Computed values

Task: estimate the ωB97X-D3(BJ) result for the product complex of the gas-phase reaction Hf(CH3)2Cp2 + Si(OH)(OSiH3)3 → Hf(CH3)Cp2(OH) + Si(CH3)(OSiH3)3 (singlet; second reactant: a molecular model of a lone silanol; surface modeled: silica).
Answer: ΔS(298 K, 1 bar) relative to separated reactants -214.2 J/(mol K) and net Hirshfeld charge on the first reactant moiety 0.21 e

Q: What does ωB97X-D3(BJ) give for the reactant complex of the gas-phase reaction CH3CH2SH + Si(OH)3(Si(OH)3) → SiH(OH)3 + Si(OH)3(SCH2CH3) (singlet; second reactant: a molecular model of an oxygen vacancy, which is an Si-Si bond; surface modeled: silica)?
A: The ΔS(298 K, 1 bar) relative to separated reactants is -171.3 J/(mol K) and the net Hirshfeld charge on the first reactant moiety is 0.06 e.

Q: What does ωB97X-D3(BJ) give for the pre-reaction complex of the gas-phase protolysis WF₆ + (CH₃)₃CNH₂ → W((CH₃)₃CNH)F₅ + HF (singlet)?
A: The ΔS(298 K, 1 bar) relative to separated reactants is -171.7 J/(mol K) and the net Hirshfeld charge on the first reactant moiety is -0.28 e.

Q: What does ωB97X-D3(BJ) give for an intermediate of the gas-phase ligand exchange TaBr5 + AlCl3 → TaBr4Cl + AlBrCl2 (singlet, with both the old and the new bonds)?
A: The ΔS(298 K, 1 bar) relative to separated reactants is -168.1 J/(mol K) and the net Hirshfeld charge on the first reactant moiety is 0.14 e.

Q: What does ωB97X-D3(BJ) give for the pre-reaction complex of the gas-phase oxidative addition NiCl₂ + Si₂H₆ → Ni(SiH₃)₂Cl₂ (triplet)?
A: The ΔS(298 K, 1 bar) relative to separated reactants is -143.5 J/(mol K), the r_Ni–H (extra reactant–reactant bond) is 1.84 Å, the order of the additional nickel-hydrogen bond between the two reacting species from Mayer analysis is 0.25, the net Hirshfeld charge on the first reactant moiety is -0.26 e and the excess of spin-up over spin-down electrons on the first reactant's atoms is 1.86.

Task: estimate the ωB97X-D3(BJ) result for the reactant complex of the gas-phase abstraction Ir(acac)(cod) + H → Ir(cyclo[CH2CH2CHCHCH2CHCHCH])(acac) + H2 (doublet; acac: acetylacetonate, cod: 1,5-cyclooctadiene).
Answer: ΔS(298 K, 1 bar) relative to separated reactants -99.5 J/(mol K), r_Ir–H (extra reactant–reactant bond) 1.64 Å, order of the additional iridium-hydrogen bond between the two reacting species from Mayer analysis 0.85, net Hirshfeld charge on the first reactant moiety 0.07 e and excess of spin-up over spin-down electrons on the first reactant's atoms 0.84

Q: What does ωB97X-D3(BJ) give for the product complex of the gas-phase ligand exchange GeCl4 + AlI3 → GeCl3I + AlClI2 (singlet)?
A: The ΔS(298 K, 1 bar) relative to separated reactants is -150.8 J/(mol K), the r_Cl–Al (extra reactant–reactant bond) is 2.46 Å, the order of the additional chlorine-aluminum bond between the two reacting species from Mayer analysis is 0.45 and the net Hirshfeld charge on the first reactant moiety is 0.00 e.

Task: estimate the ωB97X-D3(BJ) result for the reactant complex of the gas-phase reaction Al(CH3CH(CH3)O)(CH3)2 + Si(O)(OSiH3)2 → Al(OSi(OSiH3)2(OCH(CH3)2))(CH3)2 (singlet; second reactant: a molecular model of a silanone, which is an Si=O; surface modeled: silica).
Answer: ΔS(298 K, 1 bar) relative to separated reactants -224.2 J/(mol K), r_Al–O (extra reactant–reactant bond) 1.90 Å, order of the additional aluminum-oxygen bond between the two reacting species from Mayer analysis 0.58 and net Hirshfeld charge on the first reactant moiety 0.22 e

Task: estimate the ωB97X-D3(BJ) result for the reactant complex of the gas-phase protolysis HfI4 + N2H4 → Hf(NH2NH)I3 + HI (singlet).
Answer: ΔS(298 K, 1 bar) relative to separated reactants -164.9 J/(mol K) and net Hirshfeld charge on the first reactant moiety -0.39 e

Q: What does ωB97X-D3(BJ) give for the reactant complex of the gas-phase protolysis TaI5 + HCOOH → Ta(HCOO)I4 + HI (singlet)?
A: The ΔS(298 K, 1 bar) relative to separated reactants is -159.8 J/(mol K) and the net Hirshfeld charge on the first reactant moiety is -0.18 e.

Q: What does ωB97X-D3(BJ) give for the WCl₅···SiH₂ reactant complex on the gas-phase insertion pathway to W(SiH₂Cl)Cl₄ (doublet)?
A: The ΔS(298 K, 1 bar) relative to separated reactants is -148.3 J/(mol K), the r_W–H (extra reactant–reactant bond) is 1.86 Å, the order of the additional tungsten-hydrogen bond between the two reacting species from Mayer analysis is 0.44, the net Hirshfeld charge on the first reactant moiety is 0.01 e and the excess of spin-up over spin-down electrons on the first reactant's atoms is 1.01.

Task: estimate the ωB97X-D3(BJ) result for the reactant complex of the gas-phase protolysis Al(CH3CH(CH3)O)(CH3)2 + HCOOH → Al(HCOO)(CH3)2 + CH3CH(CH3)OH (singlet).
Answer: ΔS(298 K, 1 bar) relative to separated reactants -169.8 J/(mol K) and net Hirshfeld charge on the first reactant moiety -0.20 e

Q: What does ωB97X-D3(BJ) give for the product-side complex on the gas-phase ligand-exchange pathway from SiH₂I₂ + Al(CH₃)₃ to SiH₂ICH₃ + Al(CH₃)₂I (singlet)?
A: The ΔS(298 K, 1 bar) relative to separated reactants is -163.8 J/(mol K), the r_I–Al (extra reactant–reactant bond) is 2.82 Å, the order of the additional iodine-aluminum bond between the two reacting species from Mayer analysis is 0.39 and the net Hirshfeld charge on the first reactant moiety is 0.06 e.

Task: estimate the ωB97X-D3(BJ) result for the pre-reaction complex of the gas-phase ligand exchange MoCl₅ + AlH(CH₃)₂ → MoHCl₄ + Al(CH₃)₂Cl (doublet).
Answer: ΔS(298 K, 1 bar) relative to separated reactants -172.6 J/(mol K), net Hirshfeld charge on the first reactant moiety 0.28 e and excess of spin-up over spin-down electrons on the first reactant's atoms 1.00

Q: What does ωB97X-D3(BJ) give for the reactant complex of the gas-phase abstraction Ru(CH3)Cp(CO)2 + OH → Ru(CH2)Cp(CO)2 + H2O (doublet)?
A: The ΔS(298 K, 1 bar) relative to separated reactants is -112.4 J/(mol K), the net Hirshfeld charge on the first reactant moiety is 0.04 e and the excess of spin-up over spin-down electrons on the first reactant's atoms is 0.04.

Q: What does ωB97X-D3(BJ) give for the product complex of the gas-phase protolysis Al(CH3CH(CH3)O)(CH3)2 + HCl → Al(CH3)2Cl + CH3CH(CH3)OH (singlet)?
A: The ΔS(298 K, 1 bar) relative to separated reactants is -154.5 J/(mol K) and the net Hirshfeld charge on the first reactant moiety is 0.08 e.